Calculations on C24H56BiI9N4 in P-1 (+1.5% uniaxial strain along [010]) with r²SCAN yield a conduction-band effective mass of 6.32 m0.
With HSE, we obtain for rosiaite-type lead metaantimonate a conduction-band effective mass of 0.39 m0.
Calculations on ZrTi3Pd4In2Sb2 in C2 with r²SCAN (remark: doubtful) yield a conduction-band effective mass of 1.13 m0.
Calculations on C3H3BrN2O3 in P21/m with DFT-LDA yield a conduction-band effective mass of 4.58 m0.
With GLLB-SC, we obtain for 2H-aluminum phosphide (under biaxial strain of -2.25% in the (0001) plane) (remark: doubtful) a conduction-band effective mass of 0.39 m0.
With r²SCAN, we obtain for Br2 Fe1 I2 Li1 in C2, No. 5 a conduction-band effective mass of 4.90 m0.
Calculations on Ba2Sr2SnS5 in P1 (P1 order with 56% unlike pairs) with GGA-PBEsol (remark: doubtful) yield a conduction-band effective mass of 0.46 m0.
With HISS, we obtain for C10H12N4O5Se in P1, No. 1 (remark: doubtful) a conduction-band effective mass of 4.42 m0.
Calculations on C13H10N4S5 in C2 with r2SCAN+D3(BJ) (remark: doubtful) yield a conduction-band effective mass of 2.95 m0.
Calculations on ordered Pb2SnS0.5Te2.5 in P3m1, No. 156 with GGA-PBEsol (remark: doubtful: the gap is so narrow that the bands may be inverted) yield a conduction-band effective mass of 0.11 m0.
With SOGGA11, we obtain for C6H2Br2N2O in P212121 (at 4 GPa) (remark: doubtful) a conduction-band effective mass of 4.73 m0.
With r2SCAN+D3(BJ), we obtain for CH8N4O4Te in P-1, No. 2 a conduction-band effective mass of 1.00 m0.
Calculations on LiBiO3 (lithium bismuthate) in R3c, No. 161 with r²SCAN yield a conduction-band effective mass of 0.49 m0.
Calculations on C4H10N4O2 in P-1 (at 4 GPa) with rVV10 (remark: doubtful: the cell isn't fully relaxed) yield a conduction-band effective mass of 1.92 m0.
Calculations on ordered SrCd0.5Zn0.5OS in P3m1, No. 156 with rVV10 yield a conduction-band effective mass of 0.23 m0.
With mBEEF, we obtain for Bi1 Br6 Cs1 Ge1 in P312, No. 149 a conduction-band effective mass of 0.82 m0.